Simulation summary

- Ag5ScF8 [I-4]: r2SCAN meta-GGA elastic modulus c$_{16}$ -3.5 GPa